[derived from HSE06, and from the study of doping limits (r2SCAN, against HSE06's band edges)] ZnAl3SnP5 in P1: span between the two doping limits = 0.93 eV